Calculated properties

Within DD-r2SCAN, the arsenic–vacancy pair in Si (M_tot = 0 μ_B at q = +1, M_tot = 1 μ_B at q = 0) is found to have a (+1/0) level relative to the valence band maximum of 0.17 eV and a (+1/0) level's depth below the conduction band minimum of 0.98 eV. Within optB88-vdW//rev-vdW-DF2, the reaction cyclo[CH(O)CH2CH2CHCHCH]* + O* → cyclo[CCHCH(O)CH2CH2CH]* + OH* on Ru(0001) (remark: not checked against measurements) is found to have a reaction energy E_rxn, non-interacting separate adsorbates of 0.81 eV. Within rev-vdW-DF2, solid Ru(C5Me5)(C10H11) (C10H11 has SMILES [CH2-]C(C)=Cc1ccccc1) (P21/c phase, molecular solid, 4 formula units in each primitive cell) is found to have a volumetric mass density of 1.500 g/cc and a unique-axis lattice constant of 7.071 angstrom. Within transition-state theory on r2SCAN+rVV10, MoO2Cl2 adsorbed on a-InGaZnO4 (6.9 OH/nm²) (10 Pa gas pressure, 1.16 nm² cell) (remark: not checked against measurements; one patch of a glass that a learned potential made; the adsorbed molecule has a nearly broken bond; the slab has a lower form) is found to have a log10 of the equilibrium fractional coverage by the intact molecule at 250 °C, ignoring reactions of 0.0. The reaction Si-N + HF → Si-F + H-N of one molecule with one Si-N bond in a-SiCN:H with 39 at.% H (modeled as Si36N22C28H54) (at one 1.77 Å bond picked for a low transition state, with the attacked Si bonded to 1 H and 3 N, and the leaving N to 1 H and 2 Si at angles of 114° and 126° to the bond, at the transition state) was studied in r2SCAN+rVV10 (remark: the glass is a bond-switching model; the highest of 2 saddles), where its QTAIM charge of the attacked Si center equals 2.94 e, its Bader charge q(N) of the leaving atom equals -1.70 e, its net Bader charge on the reacting molecule's F equals -0.84 e and its net Bader charge on the transferring H equals 0.51 e. the aqueous complexation of [Sn(NH3)3(H2O)2]²⁺ by NH3 yielding [Sn(NH3)4]²⁺ + 2 H2O was studied in ωB97M-V/SMD//B3LYP-D4 with 12 explicit outer waters (remark: this method missed its lab check; the method's mean absolute error on like measurements is 1.8 log units), where its common logarithm of the equilibrium binding constant at 25 °C equals 0.6 and its standard Gibbs energy of reaction (ΔrG°) at 25 °C equals -3.2 kJ mol⁻¹. Within ωB97M-V/SMD//B3LYP-D4, the aqueous cleavage of the Si-As bond of Si(OH)3-AsH2 (a cluster model of arsenic-doped silicon) by HF (1 M etchant, 3 more waters treated explicitly, associative channel) (remark: this method missed its lab check) is found to have a gas-phase electronic contribution to the activation free energy at 25 °C of -19.8 kJ mol⁻¹, a continuum solvation component of the Gibbs free energy barrier at 25 °C of 16.9 kJ mol⁻¹, a ΔZPE‡ at 25 °C of 9.2 kJ mol⁻¹, a thermal enthalpy part of the Gibbs energy barrier at 25 °C of -1.9 kJ mol⁻¹ and a ΔG‡ − ΔH‡ at 25 °C (entropic term, −TΔS‡) of 54.2 kJ mol⁻¹. Within DFT-PBEsol, Si-doped polar orthorhombic HfO2 (Pca2₁) with Si on 6.25% of cation sites (epitaxially strained to the (001) plane of the polar phase at -2% biaxial strain, in its own lowest-energy orientation, single Hf30Si2O64 SQS) (remark: not checked against measurements) is found to have a minimum pseudocubic lattice parameter of 4.888 angstrom, an intermediate pseudocubic lattice constant of 5.084 angstrom and a max(apc, bpc, cpc) of 5.159 angstrom. Within r2SCAN+rVV10//rev-vdW-DF2, the reaction ScCl3* → ScCl2* + Cl* on Al/Sc-terminated Al3Sc(111) precovered with 16.4 Al per nm² (1.16 nm² cell) (remark: the same calculation in rev-vdW-DF2 missed its lab check on clean surfaces' barriers; the surface itself rearranges; the barrier may be too high, as the path starts above the reactants' lowest state; the layer rearranges into a lower form than its reference) is found to have an activation energy (Ea) relative to the adsorbed reactant state of 0.97 eV. Lu/Nb co-doped orthorhombic Pbcn HfO2 with 3.12% Lu and 3.12% Nb on the cation sites (zero pressure, one Hf30LuNbO64 SQS) was studied in DFT-PBEsol (remark: not checked against measurements), where its calculated VBM–CBM gap (counting any defect levels) equals 3.64 eV. Within rev-vdW-DF2, a single Ta-for-Mo substitution in the uppermost atomic plane of Mo(110) (remark: this method missed its lab check on pure metals; run without spin, though it may be magnetic) is found to have a substitutional energy of Ta at the Mo site (μ_Ta and μ_Mo from the pure solids) of -0.53 eV and a ΔE_seg (this site minus the equivalent site at 4.4 Å depth) of 0.00 eV. An O atom (bonded to 4 In; 3.32 Å from the defect) at interstitial H (charge -1; as a hydroxyl; nearest metals In at 2.7 Å, In at 2.7 Å, In at 3.0 Å, In at 3.3 Å and In at 3.5 Å) in amorphous multicomponent oxide with In, Ga and Zn cations in a mole ratio of 3:1:1 was studied in HSE06 on r2SCAN geometries (remark: such values missed their lab check; a learned potential made the glass; it may ionize in a larger cell; metals trap two of the electrons, and in HSE06 such forms are almost never as stable as charge +1), where its ¹⁷O quadrupolar coupling constant C_Q equals 3.25 MHz. Within r2SCAN+rVV10//rev-vdW-DF2, HBr on Si-terminated hexagonal MoSi2(10-11) (remark: the same calculation in rev-vdW-DF2 missed its lab check) is found to have an Ead (negative = bound) of -0.30 eV. monoclinic (P21/c) Hf0.5Zr0.5O2 with Ga on 6.25% of the cation sites and compensating vacancies on 1.56% of the O sites (clamped to the polar phase's (111) plane at +2% biaxial strain, in its own lowest orientation, one quasi-random Hf15Zr15Ga2O63 cell) was studied in HSE06 on r2SCAN+rVV10 geometries (remark: not checked against measurements), where its calculated VBM–CBM gap (counting any defect levels) equals 5.33 eV. Within transition-state theory on rev-vdW-DF2//r2SCAN+rVV10, tricarbonyl(1,3-cyclohexadiene)ruthenium adsorbed on Cu2O(100) with bridging OH at an areal density of 5.6/nm², standing in for copper's native oxide (10 Pa gas pressure, 1.43 nm² cell) (remark: not checked against measurements) is found to have a log10 of the equilibrium fractional coverage by the intact molecule at 250 °C, ignoring reactions of -8.9. the reaction IrCl* → Ir* + Cl* on Ir(111) precovered with 7.8 CO per nm² (1.03 nm² cell) was studied in r2SCAN+rVV10//rev-vdW-DF2 (remark: this method puts whole depositions too far uphill; the layer rearranges into a higher form than its reference, and a lower one may exist), where its reaction energy E_rxn, non-interacting separate adsorbates equals 0.76 eV. S on Si's site in 4H-SiC (space group P63mc) (on the quasi-cubic site of Si, net spin 0 μB at charge +2 and 1 μB at charge +1) was studied in DFT-r2SCAN (remark: the same atoms are lower as another defect; the carrier changes its orbital on the way; such barriers missed their lab check, and real ones can be far lower), where its hole capture barrier Eb (classical, CCD, initial charge state q = +1) equals 0.08 eV. Within optB88-vdW//r2SCAN+rVV10, the reaction N-H* + MoCl5 → N-MoCl4* + HCl at a full inhibitor layer of 1,2-ethanedithiol (bound by ethanedithiol + NH2* → C2H5S2* + NH3; 3.4 per nm²), less one molecule per cell, on amorphous Si3N4 with surface densities of 4.3 NH2 and 4.3 NH per nm² (1.16 nm² periodic slab model) (remark: not checked against measurements; its edge-sharing tetrahedra may be unusually reactive; one patch of a glass that a learned potential made; the reference layer relaxed to a lower form; the separated products may be too high; the slab has a lower form) is found to have a net reaction energy with reactants and products at infinite separation of -0.05 eV. Within a collision-limit estimate on CCSD(T)//PBE0-D3(BJ), the gas-phase reaction SnMe2(NMe2)2 → SnMe2(NMe2) + NMe2 (remark: not checked against measurements) is found to have a log10 of the upper-bound first-order rate constant (s⁻¹) in the high-pressure limit at 200 °C of -9.0, a log10 of the upper-bound first-order rate constant (s⁻¹) in the high-pressure limit at 300 °C of -4.0 and a log10 of the upper-bound first-order rate constant (s⁻¹) in the high-pressure limit at 400 °C of -0.5. Within PBEsol on HSE06 geometries, a Si dangling bond (backed by three Si) (charge -1; 0.3 Å into the Si from the interface; nearest its centre are Si at 0.0 Å, Si at 2.4 Å and Si at 2.4 Å) in a stack of HfSiO4 film on the Si(001) substrate (remark: atoms' shifts narrowly missed their lab check; one small model of the interface) is found to have an initial-state contribution to the defect-induced O 1s binding-energy shift of an atom 3.9 Å from the defect's center of -0.15 eV, a change in Si 2p binding energy on introducing the defect (initial-state model, 3-atom average at 4.0 Å from the defect centre) of -0.29 eV, a change in Si 2p binding energy on introducing the defect (initial-state model, 2-atom average at 4.1 Å from the defect centre) of -0.28 eV, an initial-state contribution to the defect-induced O 1s binding-energy shift of an atom 4.2 Å from the defect's center of -0.27 eV and an initial-state contribution to the defect-induced O 1s binding-energy shift of an atom 4.3 Å from the defect's center of -0.15 eV. AlMe3 adsorbed on amorphous SiO2 with 4.1 OH per nm² (adsorbed without dissociation, 0.69/nm²) was studied in r2SCAN+rVV10 (remark: this method missed its lab check; one small patch, and a learned potential made the glass; the surface is metastable, as it has a lower form; at best metastable, as a reacted form is lower in r2SCAN+rVV10), where its adsorption energy relative to half a TMA dimer in the gas phase equals -0.59 eV. wurtzite GaN alloyed with Ca and Zr at 25% and 25% of the cation sites, respectively (zero pressure, one Ga24Ca12Zr12N48 SQS) was studied in DFT-PBEsol (remark: not checked against measurements), where its lattice parameter a equals 3.462 angstrom and its c-axis lattice constant equals 5.275 angstrom. Within harmonic transition-state theory on RPBE//rev-vdW-DF2, the reaction SiOC(CH3)(CHC(CH3)(O))* → acac* + Si* on Cu(111) (acac: acetylacetonate) is found to have a log10 kf(200 °C) in s⁻¹ of 1.9, a log10 kf(300 °C) in s⁻¹ of 3.8, a log10 kf(400 °C) in s⁻¹ of 5.1 and a log10 of the backward rate constant in site⁻¹ s⁻¹ at 300 °C and unit coverages of 11.8. the gas-phase ion-pair formation e⁻ + ZrCp(NMe2) → Zr(NMe2)⁺ (rearranged) + Cp⁻ + e⁻ was studied in r2SCAN-D4//ωB97X-D3(BJ) (remark: not checked against measurements), where its thermodynamic energy threshold E_thr at 0 K equals 8.28 eV.